bare tungsten(110), reaction MoO2(acac)2 → MoO(acac)2* + O* (MoO2(acac)2 = bis(acetylacetonato)dioxomolybdenum) at a full inhibitor layer of acetic acid (bound by AcOH → C2H3O2* + ½ H2; 7.4 per nm²), 1.48 nm² surface unit cell
functional: r2SCAN+rVV10
remark: not checked against measurements; from a constrained structure, not a true saddle; the inhibitors move aside, over an unknown barrier
apparent activation energy relative to the separated reactants: 3.80 eV
reaction barrier from the adsorbed state: 4.62 eV
increase in TS energy caused by the inhibitor, relative to the uninhibited surface, each at its best site: 10.06 eV

TiN(111), with a full layer of O in the places of the next N, and H on one O in three, carrying the product of O-H* + Ru(tmm)(CO)3 → O-Ru(CO)3(tmm·H)*, reaction Ru(CO)3(tmm·H)* + H2 → RuH(CO)3* + tmm·H2, 0.93 nm² surface unit cell
functional: r2SCAN+rVV10
remark: the precursor's own reaction is doubtful; the reference surface relaxed to a lower form
d$_{TS}$(H–C) of the bond formed in the reaction: 1.56 Å
d$_{TS}$(Ru–H) of the bond formed in the reaction: 1.62 Å
H-H distance at the transition state, for a bond that the reaction breaks: 2.41 Å
d$_{TS}$(Ru–C) of the bond cleaved in the reaction: 2.32 Å
lower bound on ν$_{imag}$ of the transition state: 786 1/cm
zero-point vibrational energy (ZPVE) correction to the transition-state energy vs separated reactants: 0.04 eV

Mo(110) + (2×1)-O(3-fold hollow) at θ = 1/2, MoCl5 adsorbed on a full inhibitor layer of (dimethylamino)trimethylsilane (bound by SiMe3(NMe2) → SiC3H9* + C2H6N*; 1.1 per nm²), less one molecule per cell,, 1.82 nm² surface unit cell
functional: optB88-vdW//r2SCAN+rVV10
remark: not checked against measurements
molecular adsorption energy (negative if bound): -2.43 eV

amorphous HfO$_{2}$ with 6.7 OH/nm², tetraisopropoxohafnium adsorbed on a full inhibitor layer of (dimethylamino)trimethylsilane (bound by SiMe3(NMe2) + H* → SiC3H9* + C2H7N; 2.5 per nm²), less one molecule per cell,, 1.19 nm² surface unit cell
functional: transition-state theory on HSE06-D3(BJ)//r2SCAN+rVV10
remark: not checked against measurements; one patch of a glass that a learned potential made; with estimated vibrations
Arrhenius activation energy of molecular desorption at 250 °C: 1.30 eV
base-10 logarithm of the rate constant for desorption of the intact molecule in s⁻¹ at 150 °C: 4.3
base-10 logarithm of the rate constant for desorption of the intact molecule in s⁻¹ at 250 °C: 7.3
base-10 logarithm of the rate constant for desorption of the intact molecule in s⁻¹ at 350 °C: 9.3

wz-CoO(0001) with 5.7 bridging OH nm⁻², as a model of the native oxide on cobalt, tetrakis(dimethylamido)hafnium adsorbed on a full inhibitor layer of bis(dimethylamino)dimethylsilane (bound by SiMe2(NMe2)2 + H* → SiC4H12N* + C2H7N; 2.8 per nm²), 1.40 nm² surface unit cell
functional: rev-vdW-DF2//r2SCAN+rVV10
remark: not checked against measurements; this method nearly closes the oxide's gap
molecular adsorption energy (negative if bound): -0.57 eV

amorphous SiO$_{2}$ with 4.1 OH/nm², tricarbonyl(trimethylenemethane)ruthenium adsorbed on a full inhibitor layer of octylphosphonic acid (bound by OctPO3H2 + OH* → PC8H18O3* + H2O; 4.1 per nm²), less one molecule per cell,, 1.45 nm² surface unit cell
functional: rev-vdW-DF2//r2SCAN+rVV10
remark: not checked against measurements; one patch of a glass that a learned potential made; the reference layer relaxed to a lower form; the slab has a lower form
molecular adsorption energy (negative if bound): -0.52 eV

a-Si$_{3}$N$_{4}$ with an areal density of 4.3 per nm² for NH$_{2}$ and 4.3 per nm² for NH, reaction N-H* + SiHCl3 → N-SiHCl2* + HCl, 1.16 nm² supercell, gas pressure 10 Pa
functional: transition-state theory on HSE06-D3(BJ)//r2SCAN+rVV10
remark: r2SCAN+rVV10 missed its lab check on sticking probabilities; a lower path may exist; an adduct forms first, over the path's highest saddle; includes a surface proton's move; its edge-sharing tetrahedra may be unusually reactive; one patch of a glass that a learned potential made; the adsorbed by-product has given its proton to another atom; the slab has a lower form
base-10 logarithm of the per-site net rate in s⁻¹ at 150 °C, assuming no competing reactions: 2.9
base-10 logarithm of the per-site net rate in s⁻¹ at 250 °C, assuming no competing reactions: 2.3
base-10 logarithm of the per-site net rate in s⁻¹ at 350 °C, assuming no competing reactions: 1.8
base-10 logarithm of the per-site net rate in s⁻¹ at 450 °C, assuming no competing reactions: 1.5

clean C54-TiSi$_{2}$(001), reaction Ru(EtCp)(dmpd) → C14H19Ru* + H* (by C-H scission; Ru(EtCp)(dmpd) = (2,4-dimethylpentadienyl)(ethylcyclopentadienyl)ruthenium), 1.57 nm² surface unit cell
functional: optB88-vdW//r2SCAN+rVV10
remark: r2SCAN+rVV10 missed its lab check on barriers; a higher saddle may lie on the way; the slab has a lower form
apparent activation energy relative to the separated reactants: -1.93 eV

Si$_{0.5}$Ge$_{0.5}$(100) with Si–Ge dimers each carrying OH on the Si and H on the Ge, the OH alternating sides along the row, reaction Ge-H* + MoCl5 → Ge-MoCl4* + HCl, 1.22 nm² supercell, gas pressure 10 Pa
functional: transition-state theory on optB88-vdW//r2SCAN+rVV10
remark: r2SCAN+rVV10 missed its lab check on sticking probabilities; a higher saddle may lie on the way; an unconfirmed saddle; one random arrangement of the alloy; with estimated vibrations
base-10 logarithm of the per-site net rate in s⁻¹ at 150 °C, assuming no competing reactions: 2.8
base-10 logarithm of the per-site net rate in s⁻¹ at 250 °C, assuming no competing reactions: 4.1
base-10 logarithm of the per-site net rate in s⁻¹ at 350 °C, assuming no competing reactions: 4.1
base-10 logarithm of the per-site net rate in s⁻¹ at 450 °C, assuming no competing reactions: 4.0

bare ruthenium(0001), reaction [C3H4F3S]* + HfCl4 → Cl* + [C3H4F3S]HfCl3 at a full inhibitor layer of CF3C2H4SH (bound by CF3C2H4SH → C3H4SF3* + ½ H2; 5.7 per nm²), 1.57 nm² supercell, gas pressure 10 Pa
functional: transition-state theory on optB88-vdW//r2SCAN+rVV10
remark: not checked against measurements; an inhibitor lifts off the surface, over an unknown barrier; from a constrained structure, not a true saddle; includes a rearrangement of the surface; the top may be a constrained point on the way into the layer; with estimated vibrations
Arrhenius activation energy of the reaction from the adsorbed state at 250 °C: 2.43 eV
log10(k/s⁻¹) from the adsorbed state at 250 °C: -11.1
log10 of the probability of reaction per gas-surface collision at 250 °C: -24.5

bare Cu(111), reaction [C6H5S]* + HfCl4 → Cl* + [C6H5S]HfCl3 at a full inhibitor layer of benzenethiol (bound by PhSH → C6H5S* + ½ H2; 5.4 per nm²), 1.48 nm² cell
functional: r2SCAN+rVV10
remark: not checked against measurements; from a constrained structure, not a true saddle; the top may be a constrained point on the way into the layer
apparent activation energy relative to the separated reactants: 1.12 eV

OH-terminated a-WO$_{3}$ (4.1 OH/nm²) as a model for tungsten native oxide, H2O adsorbed on a full inhibitor layer of trimethoxy(propyl)silane (bound by Si(nPr)(OMe)3 + H* → SiC5H13O2* + CH4O; 2.0 per nm²), 1.46 nm² surface unit cell
functional: r2SCAN+rVV10
remark: this method missed its lab check on layers' densities and losses; one patch of a glass that a learned potential made
molecular adsorption energy (negative if bound): -0.37 eV

dimerized Ge(100)-(2×1) surface saturated with one H atom per dimer atom, reaction Si2H6 → SiH3* + SiH3*, 1.28 nm² surface unit cell
functional: HSE06-D3(BJ)//r2SCAN+rVV10
remark: r2SCAN+rVV10 missed its lab check on barriers; a lower path may exist
reaction barrier from the adsorbed state: 2.56 eV
apparent activation energy relative to the separated reactants: 2.00 eV